rhombohedral LaCaAsTe [R3m, #160], at the lattice parameters of CaLaAsSe / DD-RSH-CAM+SOC / calculated band gap: 0.80 eV
Ga4AlAs5 [R3m] / rMS-RPBEl / calculated band gap: 0.88 eV; vs experiment: Al0.2Ga0.8As (alloy, F-43m): band gap = 1.7 eV (film, host layers of quantum well solar cell)
NaMoTl2F6 [Fm-3m] / HISS / calculated band gap: 3.62 eV
tetragonal LaCa₄Mg intermetallic [P4/mmm, #123], at the lattice parameters of SrCa₄Mg / DFT-HSE06 / calculated band gap: 0.00 eV
monoclinic yttrium scandium indium telluride (YSc₂In₃Te₆) [C2/m, #12] / MS2 / calculated band gap: 0.00 eV
orthorhombic ordered Sn₀.₃₇₅Si₀.₁₂₅Ge₀.₅ [Amm2, #38] / optB88-vdW / calculated band gap: 0.00 eV
rhombohedral LaHBrI [R3m, #160], pressurized to 1.5 GPa / HSE06+D3 / calculated band gap: 4.32 eV
Sr2OIBr [Ima2], +1.5% biaxial strain in the (100) plane / DFT-HSE06 / calculated band gap: 4.60 eV
BaPb2Te3 [Immm] / DFT-HSE06 / calculated band gap: 1.83 eV
tetragonal ordered CdS₀.₆Se₀.₄ [I4̄m2, #119], uniaxial [001] strain of -1% / DD-RSH-CAM / calculated band gap: 2.19 eV
hexagonal silver gold aluminum oxide (AgAuAl₂O₄) [P6̄m2, #187], uniaxial [0001] strain of +1% / DFT (LDA) / calculated band gap: 0.43 eV
tetragonal ZrPd₂Au intermetallic [I4/mmm, #139] / DFT (LDA) / calculated band gap: 0.00 eV
tetragonal Y₃Ru₂In intermetallic [P4/mmm, #123], ε_biax = -2% in the (110) plane / WC / calculated band gap: 0.00 eV
ZrS2 [Cmc21] / HSE06+D3(BJ) / calculated band gap: 1.49 eV; vs experiment: ZrS2 (phase not stated): band gap = 1.68 eV (single crystal, 298 K, indirect, E perpendicular to c, optical transmission)
ZnInGaS3Te [P1] / DD-RSH-CAM / calculated band gap: 2.73 eV
rhombohedral strontium platinum selenide (Sr₂PtSe) [R3̄m, #166], at the lattice parameters of Ba₂PtSe / TASK / calculated band gap: 2.12 eV
K5H4F [R-3m] / r2SCAN0 / calculated band gap: 5.51 eV
α-gallium sesquioxide, uniaxial [11̄00] strain of +1.5% / DFT-HSE06 / calculated band gap: 4.54 eV; vs experiment: unstrained Ga2O3 (α, corundum, R-3c): band gap = 5.1 eV
tetragonal ZnPb₄S₃Se₂ [I4mm, #107] / DFT-HSE06 / calculated band gap: 0.92 eV
AuGaTe2 [P3m1] / HSE12s / calculated band gap: 0.00 eV
Y2ZnIn [Amm2] / HSE12 / calculated band gap: 0.00 eV
rhombohedral SnPS₃ [R3̄, #148], uniaxial [112̄0] strain of -3% / DFT-HSE06 (remark: doubtful: the cells may differ in a second way, such as a distortion that only some of them made, so their differences needn't come from the stated change) / calculated band gap: 1.91 eV
trigonal Zn₂MgS₂Se [P3m1, #156], at the lattice parameters of CdZn₂S₂Se / DFT (LDA) / calculated band gap: 1.34 eV
tetragonal Ti₄TaCo₃ intermetallic [P4/mmm, #123] / r2SCAN+rVV10 / calculated band gap: 0.00 eV